Simulation summary

a-HfO$_{2}$ slab with 6.7 surface OH per nm², reaction [C4H9S]* + Hf(MeCp)2Me2 → Me* + [C4H9S]Hf(MeCp)2Me (Hf(MeCp)2Me2 = dimethylbis(methylcyclopentadienyl)hafnium) at a full inhibitor layer of butanethiol (bound by BuSH + OH* → C4H9S* + H2O; 3.3 per nm²), A = 1.19 nm², P = 10 Pa | transition-state theory on ωB97M-V//r²SCAN+rVV10 (remark: not checked against measurements; an unconfirmed saddle; one patch of a glass that a learned potential made; with estimated vibrations) | Arrhenius activation energy of the reaction from the adsorbed state (250 °C): 1.28 eV | log10 of the rate constant of the reaction from the adsorbed state in s⁻¹ (250 °C): -1.4 | log10 of the reaction probability per collision (250 °C): -11.6
amorphous InGaZnO$_{4}$ generated with a cooling rate of 3 K/ps, O atom (bonded to 4 In; to 4 In and 1 Zn without the defect; 2.56 Å from the defect) at an O vacancy holding two H (charge +2; as one H on metal and a hydroxyl; the missing O was bonded to 2 In and 1 Ga; nearest metals Ga at 1.9 Å, In at 2.0 Å, In at 2.3 Å, Ga at 3.3 Å and Zn at 3.6 Å) | DFT-r2SCAN (remark: not checked against measurements; a learned potential made the glass; without the cell's charged background, about 0.2 eV higher per unit of positive charge; with the core hole its sign may differ) | initial-state O 1s binding-energy shift (relative to its element's mean in the defect-free film): 0.19 eV | initial-state O 1s binding-energy shift (relative to the same atom without the defect): 0.12 eV
CuHf$_{2}$Si$_{4}$ [Cmcm, No. 63], r2SCAN-relaxed structure, c < a < b | r²SCAN with spin–orbit coupling | ballistic conductance per area (across the (001) plane): 0.352 ×10¹⁵ S/m² | ballistic conductance per area (across the (100) plane): 0.398 ×10¹⁵ S/m² | ballistic conductance per area (across the (010) plane): 0.165 ×10¹⁵ S/m² | ballistic conductance per area (across the (110) plane): 0.397 ×10¹⁵ S/m² | ballistic conductance per area (across the (101) plane): 0.336 ×10¹⁵ S/m² | ballistic conductance per area (across the (011) plane): 0.352 ×10¹⁵ S/m²
amorphous gallium-zinc oxide (1:5 Ga:Zn), H atom (of a hydroxyl; nearest O at 0.973 and 2.40 Å; its O has Zn at 2.02 Å (which has 4 O), Zn at 2.08 Å (4 O), Zn at 2.15 Å (4 O)) at interstitial H (charge -1; as a hydroxyl; nearest metals Zn at 2.4 Å, Zn at 2.4 Å, Zn at 2.4 Å, Ga at 2.9 Å and Zn at 2.9 Å) | HSE06 on r²SCAN geometries (remark: such values missed their lab check, which had only other elements; a learned potential made the glass; metals trap two of the electrons, and in HSE06 such forms are almost never as stable as charge +1) | quadrupole coupling C_Q of ²H: 0.280 MHz | field-gradient asymmetry η: 0.01
bare tungsten(110), tetrakis(dimethylamido)zirconium adsorbed on a full inhibitor layer of acetic acid (bound by AcOH → C2H3O2* + ½ H2; 7.4 per nm²), 1.48 nm² surface unit cell | r²SCAN+rVV10 | shortest distance from the molecule's H to an inhibitor's O: 2.39 Å | height of the precursor's Zr above the undisturbed layer's top heavy atom: 4.4 Å | net Bader charge of the adsorbed molecule: 0.01 e
amorphous indium-zinc oxide (1:2 In:Zn), O atom (bonded to 2 In and 2 Zn; 3.57 Å from the defect) at an O vacancy (charge 0; the missing O was bonded to 2 In and 2 Zn; nearest metals In at 1.5 Å, Zn at 1.9 Å, In at 2.6 Å, Zn at 3.0 Å and Zn at 3.0 Å) | DFT-r2SCAN (remark: such values missed their lab check; a learned potential made the glass) | quadrupole coupling C_Q of ¹⁷O: -2.60 MHz | field-gradient asymmetry η: 0.58
CH$_{2}$CH* dissociation to C$_{2}$H$_{2}$* + H* over ε-TaN(10$\bar{1}$1) with N termination | harmonic transition-state theory on rev-vdW-DF2 (remark: this method missed its lab check on barriers; the barrier may be too low, as DFT didn't follow the whole path) | log10 of the forward rate constant in s⁻¹ (200 °C): 9.9 | log10 of the forward rate constant in s⁻¹ (300 °C): 10.6 | log10 of the forward rate constant in s⁻¹ (400 °C): 11.0 | log10 of the backward rate constant in s⁻¹ (300 °C, per site at unit coverages): 2.1
non-crystalline In–Ga–Zn oxide with [In]:[Ga]:[Zn] = 10:1:1, O atom (neighbours Ga at 1.81 Å (which has 3 O), In at 2.11 Å (6 O), In at 2.15 Å (6 O); 3.21 Å from the defect) at an O vacancy (charge +1; the missing O was bonded to 2 In and 1 Ga; nearest metals Ga at 2.0 Å, In at 2.3 Å, In at 2.7 Å, Zn at 3.6 Å and Ga at 3.8 Å) | HSE06 on r²SCAN geometries (remark: not checked against measurements; a learned potential made the glass; this form is never the stable one in HSE06) | isotropic ¹⁷O hyperfine coupling: -56.5 MHz | principal ¹⁷O hyperfine value (smallest in size): -44.2 MHz | principal ¹⁷O hyperfine value (middle in size): -44.4 MHz | principal ¹⁷O hyperfine value (largest in size): -81.0 MHz